{"compound": "ordered Ge0.5Si0.5O2", "space_group": "F-43m, cubic", "system": "under an applied pressure of 1.5 GPa", "method": "GGA-PBEsol", "remark": "without LO-TO splitting", "top zone-centre optical mode [cm⁻¹]": 1162}
{"compound": "ordered In1.5Al0.5O3", "space_group": "R32, rhombohedral", "method": "HSE06@PBE", "theoretical band-gap energy [eV]": 3.33}
{"compound": "InGaAlAs3", "space_group": "Imm2, orthorhombic", "method": "SCAN", "remark": "doubtful: it includes the strain energy of another functional's geometry", "heat of formation [eV per atom]": -0.42}
{"compound": "NbVO5", "space_group": "Cm", "system": "at 4 GPa", "method": "GGA-PBE", "hole effective mass (harmonic mean over directions) [mₑ]": 2.096}
{"compound": "ordered Ba2AsCl0.2Br0.8", "space_group": "R-3m, rhombohedral", "method": "PET-OMat-S (machine-learned potential)", "atomic volume [Å³ per atom]": 39.5}
{"compound": "HfWZr2Si4", "space_group": "Pm, monoclinic", "system": "-3% uniaxial strain parallel to [010]", "method": "GGA-PBEsol", "maximum distance from Hf to its first-shell neighbors [Å]": 2.881, "mean lateral strain ε_lat [%]": 1.058}
{"compound": "ordered Hf0.5Zr0.25Ti0.25O2", "space_group": "Pmm2, orthorhombic", "method": "GGA-PBEsol", "hole effective mass (harmonic mean over directions) [mₑ]": 1.624}
{"compound": "B2NP", "space_group": "P3m1, trigonal", "method": "SevenNet-0 (machine-learned potential)", "C44 [GPa]": 85.87}
{"compound": "KFe2F5", "space_group": "C2/c, monoclinic", "method": "PBE+U", "theoretical E_CBM − E_VBM over the mesh k-points only (may exceed the true E_g, taken as 0 if below 0.1 eV) [eV]": 2.99}
{"compound": "VGe2As", "system": "nanosheet, in-plane ε_xx = ε_yy = -0.5%", "method": "r2SCAN+rVV10", "vacuum work function [eV]": 4.61}
{"compound": "2H-SiC", "space_group": "P63mc, hexagonal", "system": "(0001) in-plane biaxial strain of -0.75%", "experimental value": "unstrained SiC (6H, P63mc): hole mass 1 m_e (single overall value)", "method": "GGA-PBE", "hole effective mass (harmonic mean over directions) [mₑ]": 0.693, "E(ε) − E(0) [meV/atom]": 2.242, "half-trace of the in-plane stress tensor (compression negative) [GPa]": -4.509}
{"compound": "NiAs-type PtSb", "method": "GGA-PBE", "basal-plane resistivity scaling figure of merit (ρ_0λ) [10⁻¹⁶ Ω m²]": 10.16, "ρ_0λ along c [10⁻¹⁶ Ω m²]": 11.53}
{"compound": "ScInGeO", "space_group": "R-3m, rhombohedral", "method": "LDA", "electronic DOS in a window of about ±0.2 eV centered on the Fermi energy [states/eV per atom]": 0.366}
{"compound": "CoMnP", "space_group": "P-62m, hexagonal", "system": "P-62m starting geometry", "method": "GGA-PBEsol", "electronic DOS in a window of about ±0.2 eV centered on the Fermi energy [states/eV per atom]": 0.601, "near-E_F spin polarization [%]": -20.82, "maximum site-projected spin moment [μB]": 2.606}
{"compound": "ordered Ga0.5Al0.5BN2", "space_group": "Cm, monoclinic", "system": "(001) in-plane biaxial strain of +1.2%", "method": "PET-OMAD-S+D3(BJ) (machine-learned potential)", "E(ε) − E(0) [meV/atom]": 3.726, "half-trace of the in-plane stress tensor (compression negative) [GPa]": 5.967}
{"compound": "GaB3N2As2", "space_group": "Pmm2, orthorhombic", "system": "under an applied pressure of 2 GPa", "method": "rev-vdW-DF2", "theoretical band-gap energy [eV]": 0.28}
{"compound": "ZrAlN2", "space_group": "P-3m1, trigonal", "method": "PET-OMat-S (machine-learned potential)", "remark": "without LO-TO splitting", "top zone-centre optical mode [cm⁻¹]": 629}
{"compound": "ordered PtRuGe0.5Si1.5", "space_group": "Pm, monoclinic", "method": "r²SCAN", "remark": "doubtful", "electronic DOS in a window of about ±0.2 eV centered on the Fermi energy [states/eV per atom]": 0.071}
{"compound": "hcp Y", "space_group": "P63/mmc", "method": "r²SCAN", "electronic DOS in a window of about ±0.2 eV centered on the Fermi energy [states/eV per atom]": 1.833, "average electron speed at the Fermi level [10⁵ m/s]": 2.954}
{"compound": "rock-salt BaO", "method": "PBE+SOC", "atomic volume [Å³ per atom]": 21.8}
{"compound": "InAlO3", "space_group": "R3m, rhombohedral", "method": "GGA-PBEsol", "density ρ [g/cc]": 5.767, "avg. NN distance r_NN [Å]": 1.939, "a-axis length [Å]": 3.246, "lattice parameter c [Å]": 17.96, "mean bond length between the In site and its 6 nearest neighbours [Å]": 2.175}
{"compound": "ordered AlP0.5As0.5", "space_group": "Pmn21, orthorhombic", "system": "+1.6% (001) biaxial strain, out-of-plane dimension fixed", "method": "GGA-PBEsol", "E(ε) − E(0) [meV/atom]": 6.394, "half-trace of the in-plane stress tensor (compression negative) [GPa]": 2.926}
{"compound": "CsCl-type RbBr", "space_group": "Pm-3m", "system": "+1.5% uniaxial strain along [110]", "experimental value": "unstrained RbBr (rocksalt, Fm-3m): band gap 7.4 eV", "method": "GGA-PBE", "theoretical band-gap energy [eV]": 3.89}
{"compound": "Al3Ta3N8", "space_group": "Pm, monoclinic", "system": "(001) in-plane biaxial strain of -0.75%", "method": "GGA-PBEsol", "atomic volume [Å³ per atom]": 13.2}